crystal & system & theory & remark & result \\
\hline
clean molybdenum (110) surface & tris(tert-butoxy)(hydroxy)silane adsorbed on a full inhibitor layer of (dimethylamino)trimethylsilane (bound by SiMe3(NMe2) → SiC5H14N* + ½ H2; 2.0 per nm²), 1.54 nm² periodic slab model & optB88-vdW//r2SCAN+rVV10 & not checked against measurements & molecular adsorption energy (negative if bound) -0.99 eV \\
a-Al2O3 (7.2 OH/nm²) & H2 adsorbed on a full inhibitor layer of butyl(dimethylamino)dimethylsilane (bound by SiMe2(nBu)(NMe2) + H* → SiC6H15* + C2H7N; 2.7 per nm²), 1.11 nm² periodic slab model & r2SCAN+rVV10 & one patch of a glass that a learned potential made; the slab has a lower form & shortest distance from the molecule's H to the surface's Al 2.67 Å; net Bader charge of the adsorbed molecule -0.01 e \\
bare TiN(100) surface & reaction [C6H6N]* + Mo(PhEt)2 → [C6H6N]Mo(PhEt)* + PhEt (Mo(PhEt)2 = bis(ethylbenzene)molybdenum) at a full inhibitor layer of aniline (bound by aniline → C6H6N* + ½ H2; 4.5 per nm²), less one molecule per cell,, 1.78 nm² surface unit cell, gas-phase pressure of 10 Pa & transition-state theory on optB88-vdW//r2SCAN+rVV10 & not checked against measurements; a higher saddle may lie on the way; a structure isn't fully relaxed; no saddle was found; the products lie above the transition state; with estimated vibrations & log10 of the net rate per site in s⁻¹, ignoring competing reactions (150 °C) -8.8; log10 of the net rate per site in s⁻¹, ignoring competing reactions (350 °C) -4.7 \\
bare cubic-phase TaN(100) with a distortion & reaction Ru(dmbd)(CO)3 → C9H9O3Ru* + H* (by C-H scission, with the H going to the surface's N; Ru(dmbd)(CO)3 = tricarbonyl(2,3-dimethylbutadiene)ruthenium), 1.54 nm² periodic slab model & r2SCAN+rVV10 & a structure isn't fully relaxed; the ideal slab's distortion is peculiar to this cell & length of the new H-N bond in the product 1.03 Å \\
OH-terminated a-MoO3 (4.1 OH/nm²) as a model for molybdenum native oxide & H2 adsorbed on a full inhibitor layer of butanethiol (bound by BuSH + OH* → C4H9S* + H2O; 4.1 per nm²), 1.46 nm² periodic slab model & transition-state theory on optB88-vdW//r2SCAN+rVV10 & r2SCAN+rVV10 missed its lab check on layers' densities and losses; one patch of a glass that a learned potential made & Arrhenius activation energy of molecular desorption (250 °C) 0.01 eV; log10 of the rate constant of molecular desorption in s⁻¹ (150 °C) 12.6; log10 of the rate constant of molecular desorption in s⁻¹ (250 °C) 12.7; log10 of the rate constant of molecular desorption in s⁻¹ (350 °C) 12.7; log10 of the rate constant of molecular desorption in s⁻¹ (450 °C) 12.7 \\
bare TiC(100) surface & reaction Ru(tmm)(CO)3 → Ru(tmm)(CO)2* + CO* (Ru(tmm)(CO)3 = tricarbonyl(trimethylenemethane)ruthenium) at a full inhibitor layer of butanethiol (bound by BuSH → C4H9S* + H*; 2.5 per nm²), 1.21 nm² surface unit cell, gas-phase pressure of 10 Pa & transition-state theory on r2SCAN+rVV10 & not checked against measurements; an unconfirmed saddle; with estimated vibrations & Arrhenius activation energy of the reaction from the adsorbed state (250 °C) 0.75 eV; log10 of the prefactor of the reaction from the adsorbed state in s⁻¹ (250 °C) 10.7; log10 of the rate constant of the reaction from the adsorbed state in s⁻¹ (250 °C) 3.5; log10 of the reverse rate constant in s⁻¹ (250 °C) 6.2; log10 of the forward rate per site in s⁻¹, ignoring the reverse reaction (250 °C) -4.9 \\
a-HfO2 (6.7 OH/nm²) & H2O adsorbed on a full inhibitor layer of 1-octanethiol (bound by OctSH + OH* → C8H17S* + H2O; 4.2 per nm²), 1.19 nm² periodic slab model & transition-state theory on rev-vdW-DF2//r2SCAN+rVV10 & r2SCAN+rVV10 missed its lab check on layers' densities and losses; one patch of a glass that a learned potential made & Arrhenius activation energy of molecular desorption (250 °C) 0.87 eV; log10 of the rate constant of molecular desorption in s⁻¹ (150 °C) 6.3; log10 of the rate constant of molecular desorption in s⁻¹ (250 °C) 8.3; log10 of the rate constant of molecular desorption in s⁻¹ (350 °C) 9.6; log10 of the rate constant of molecular desorption in s⁻¹ (450 °C) 10.5 \\
clean ruthenium (0001) surface & tricarbonyl(trimethylenemethane)ruthenium adsorbed on a full inhibitor layer of (dimethylamino)dimethyl(3,3,3-trifluoropropyl)silane (bound by SiMe2(C2H4CF3)(NMe2) → SiC7H15NF3* + ½ H2; 1.9 per nm²), less one molecule per cell,, 1.57 nm² surface unit cell, gas-phase pressure of 10 Pa & transition-state theory on r2SCAN+rVV10 & not checked against measurements; with estimated vibrations & log10 of the equilibrium fractional coverage by the intact molecule, ignoring reactions (250 °C) -1.5 \\
hydroxylated monoclinic ZrO2(-111), with 4.5 bridging OH per nm² & reaction Ru(acac)3 → RuC15H21O6* (in which its C bonds to the surface's O; Ru(acac)3 = tris(acetylacetonato)ruthenium), 1.33 nm² cell, gas at 10 Pa & transition-state theory on HSE06-D3(BJ)//r2SCAN+rVV10 & r2SCAN+rVV10 missed its lab check on sticking probabilities; a lower, reacted state exists; crowded by its periodic images; the product can fall back, so it assumes a further step that takes 1 s & log10 of the net rate per site in s⁻¹, ignoring competing reactions (150 °C) 2.3; log10 of the net rate per site in s⁻¹, ignoring competing reactions (250 °C) -0.1; log10 of the net rate per site in s⁻¹, ignoring competing reactions (350 °C) -3.0; log10 of the net rate per site in s⁻¹, ignoring competing reactions (450 °C) -5.1 \\
amorphous Si3N4 with 4.3 NH2 and 4.3 NH per nm² & reaction [C6H5O]* + Hf(NMe2)4 → NMe2* + [C6H5O]Hf(NMe2)3 (Hf(NMe2)4 = tetrakis(dimethylamido)hafnium) at a full inhibitor layer of phenol (bound by phenol → C6H5O* + H*; 1.7 per nm²), 1.16 nm² cell & HSE06-D3(BJ)//r2SCAN+rVV10 & not checked against measurements; its edge-sharing tetrahedra may be unusually reactive; one patch of a glass that a learned potential made; the slab has a lower form & reaction energy (from the separated reactants to the adsorbed products) -0.99 eV; reaction energy (from the separated reactants to the separated products) -0.07 eV \\
clean copper (111) surface & reaction Mo(PhEt)2 → Mo(PhEt)* + PhEt* (Mo(PhEt)2 = bis(ethylbenzene)molybdenum), 1.48 nm² periodic slab model & RPBE//r2SCAN+rVV10 & r2SCAN+rVV10 missed its lab check on barriers; a structure isn't fully relaxed; the path was followed in a higher electronic state; the saddle covers only part of the step & transition-state energy (relative to the separated reactants) 2.47 eV \\
disordered RuO2 on Ru(0001) with an OH density of 3.8 nm⁻² (ruthenium native-oxide model) & reaction O-H* + Ru(EtCp)2 → O-Ru(EtCp)* + EtCpH (Ru(EtCp)2 = bis(ethylcyclopentadienyl)ruthenium), 1.57 nm² surface unit cell, gas-phase pressure of 10 Pa & transition-state theory on rev-vdW-DF2//r2SCAN+rVV10 & this method missed its lab check on sticking probabilities; a lower path may exist; an upper limit; its electronic state is in doubt; one patch of a glass that a learned potential made; with estimated vibrations & log10 of the rate constant of the reaction from the adsorbed state in s⁻¹ (250 °C) -1.5 \\
a-SiO2 (4.1 OH/nm²) & bis(N,N'-diisopropylacetamidinato)manganese adsorbed, 1.45 nm² periodic slab model & rev-vdW-DF2//r2SCAN+rVV10 & not checked against measurements; one patch of a glass that a learned potential made; the slab has a lower form & molecular adsorption energy (negative if bound) -1.53 eV \\
clean tungsten (110) surface & reaction Hf(MeCp)2Me2 → Hf(MeCp)Me2* + MeCp* (Hf(MeCp)2Me2 = dimethylbis(methylcyclopentadienyl)hafnium) at a full inhibitor layer of aniline (bound by aniline → C6H6N* + ½ H2; 2.7 per nm²), 1.48 nm² periodic slab model & rev-vdW-DF2//r2SCAN+rVV10 & not checked against measurements; from a constrained structure, not a true saddle; the inhibitors move aside, over an unknown barrier & transition-state energy (relative to the separated reactants) 5.24 eV; activation barrier (from the adsorbed state) 5.99 eV \\
La2O3(0001) (hexagonal, hydroxylated, 10.0 OH/nm²) & reaction O-H* + HfCp(NMe2)3 → O-Hf(NMe2)3* + CpH (HfCp(NMe2)3 = (cyclopentadienyl)tris(dimethylamido)hafnium), 1.20 nm² periodic slab model & ωB97M-V//r2SCAN+rVV10 & not checked against measurements; other bonds change too; the slab has a lower form; the surface has many forms, and lower ones may exist & reaction energy (from the separated reactants to the adsorbed products) -1.19 eV; reaction energy (from the separated reactants to the separated products) -0.77 eV; desorption energy of the gaseous product 0.42 eV \\
wurtzite CoO(0001) with 5.7 bridging OH per nm² (a model of cobalt's native oxide) & reaction O-H* + Ru(tmm)(CO)3 → O-Ru(CO)3(tmm·H)* (Ru(tmm)(CO)3 = tricarbonyl(trimethylenemethane)ruthenium) at a full inhibitor layer of (dimethylamino)trimethylsilane (bound by SiMe3(NMe2) + H* → SiC3H9* + C2H7N; 2.8 per nm²), less one molecule per cell,, 1.40 nm² cell, gas at 10 Pa & transition-state theory on HSE06-D3(BJ)//r2SCAN+rVV10 & not checked against measurements; with estimated vibrations & log10 of the rate constant of the reaction from the adsorbed state in s⁻¹ (250 °C) -2.6 \\
Ge(100)-(2×1), with one H on each dimer atom & reaction Ge-H* + aniline → Ge-NHPh* + H2, 1.28 nm² cell & rev-vdW-DF2//r2SCAN+rVV10 & r2SCAN+rVV10 missed its lab check on barriers; a lower path may exist & activation barrier (from the adsorbed state) 1.93 eV; transition-state energy (relative to the separated reactants) 1.57 eV \\
bare W-terminated WC(0001) & MoO2Cl2 adsorbed on a full inhibitor layer of aniline (bound by aniline → C6H6N* + ½ H2; 3.4 per nm²), 0.88 nm² periodic slab model & rev-vdW-DF2//r2SCAN+rVV10 & not checked against measurements; the layer has a lower form & molecular adsorption energy (negative if bound) -1.10 eV \\
(0001) face of 4H-SiC with a single OH on every outermost silicon & reaction O-H* + Ru(PhEt)(Et-chd) → O-Ru(PhEt)(Et-chd·H)* (Ru(PhEt)(Et-chd) = (1-ethyl-1,4-cyclohexadiene)(ethylbenzene)ruthenium), 0.98 nm² periodic slab model & rev-vdW-DF2//r2SCAN+rVV10 & not checked against measurements; on the hexagonally stacked one of this polytype's two terraces & reaction energy (from the separated reactants to the adsorbed products) 0.63 eV \\
Cu2O(100) with 5.6 bridging OH per nm² (a model of copper's native oxide), carrying the product of Mo(cht)(CO)3 → Mo(cht)(CO)2* + CO & reaction Mo(cht)(CO)2* + H2 → Mo(cht)(CO)(H2)* + CO, 1.43 nm² surface unit cell, gas-phase pressure of 10 Pa & transition-state theory on r2SCAN+rVV10 & not checked against measurements; an unconfirmed saddle; the adsorbed and transition states count from slightly different forms of the surface; with estimated vibrations & log10 of the prefactor of the reaction from the adsorbed state in s⁻¹ (250 °C) 11.6; log10 of the rate constant of the reaction from the adsorbed state in s⁻¹ (250 °C) 0.0 \\
a-TiO2 at 4.1 OH nm⁻² with surface-bound O-MoH(C5H5)2* from the Cp2MoH2 + O-H* step with H2 elimination & reaction MoH(C5H5)2* + H2 → MoH2(C5H5)* + CpH, 1.46 nm² periodic slab model & r2SCAN+rVV10 & one patch of a glass that a learned potential made; the reference surface relaxed to a lower form; the surface rearranged as it relaxed & length of the new Mo-H bond in the product 1.67 Å \\
bare Co(0001) & reaction C5H7O2* + H2O → Hacac + OH* at a full inhibitor layer of acetylacetone (enol) (bound by Hacac → C5H7O2* + ½ H2; 2.7 per nm²), 1.47 nm² cell & RPBE//r2SCAN+rVV10 & r2SCAN+rVV10 missed its lab check on layers' densities and losses; a higher saddle may lie on the way & activation barrier (from the adsorbed state) 1.12 eV; transition-state energy (relative to the separated reactants) 1.19 eV \\
AlN(0001), with NH2 on three in four of the top Al atoms and NH3 on the rest, carrying the product of N-H* + Mo(NMe2)4 → N-Mo(NMe2)3* + HNMe2 & reaction Mo(NMe2)3* + H2 → MoH(NMe2)2* + HNMe2, 1.00 nm² cell, gas at 10 Pa & transition-state theory on HSE06-D3(BJ)//r2SCAN+rVV10 & not checked against measurements; the polar slab has an unscreened field; the precursor's own reaction is doubtful; the reference surface relaxed to a lower form & log10 of the net rate per site in s⁻¹, ignoring competing reactions (150 °C) -11.5; log10 of the net rate per site in s⁻¹, ignoring competing reactions (250 °C) -8.9; log10 of the net rate per site in s⁻¹, ignoring competing reactions (350 °C) -7.0; log10 of the net rate per site in s⁻¹, ignoring competing reactions (450 °C) -5.7 \\